Q: What does r2SCAN+D3(BJ) give for AlAsSiSe (P3m1, No. 156)?
A: The effective mass of electrons is 0.47 m_e.

Task: estimate the GGA-PBEsol result for AlGa4As3N2 (C2, No. 5).
Answer: effective mass of electrons 0.07 m_e

Task: estimate the r2SCAN+D3(BJ) result for K7TaO6 (R3).
Answer: effective mass of electrons 0.60 m_e

Q: What does TASK give for MgBeSe2 (P-4m2, No. 115)?
A: The effective mass of electrons is 0.42 m_e.

Q: What does r²SCAN give for ordered CsNa0.5Li0.5Te0.25Se0.75 (Fmm2, No. 42)?
A: The effective mass of electrons is 0.28 m_e.

Task: estimate the r²SCAN result for Pb2Ag2S3 (C2/m, No. 12).
Answer: effective mass of electrons 0.28 m_e

Q: What does N12 give for Ca2SrRa3Se3Te3 (Cm, No. 8) (remark: doubtful)?
A: The effective mass of electrons is 0.41 m_e.

Q: What does r²SCAN give for ordered Cd0.8Mg0.2Se (I-4m2, No. 119)?
A: The effective mass of electrons is 0.13 m_e.

Task: estimate the DFT-LDA result for ordered Mg0.5Cd0.25Zn0.25O (R3m, No. 160).
Answer: effective mass of electrons 0.26 m_e

Task: estimate the r²SCAN result for W2SrBa2O9 (R-3m, No. 166).
Answer: effective mass of electrons 0.97 m_e

Task: estimate the HSE result for BaSrCdSb2 (Cmc21).
Answer: effective mass of electrons 0.27 m_e

Q: What does r²SCAN give for HgPb2S2Se (P-3m1, No. 164)?
A: The effective mass of electrons is 0.21 m_e.

Task: estimate the r2SCAN+D3(BJ) result for AlPSSe3 (P1, No. 1).
Answer: effective mass of electrons 0.64 m_e

Task: estimate the r²SCAN result for Zr2Pt2GePb (R3m, No. 160).
Answer: effective mass of electrons 0.93 m_e

Q: What does DFT-LDA give for SrKP (F-43m, No. 216)?
A: The effective mass of electrons is 0.23 m_e.

Task: estimate the GLLB-SC result for Sr2PBr (I41/amd).
Answer: effective mass of electrons 0.45 m_e